First-principles data

CuGaW₂O₈ [P2], -3% biaxial strain parallel to (001)
functional: DFT-PBE
electron band mass: 1.26 mₑ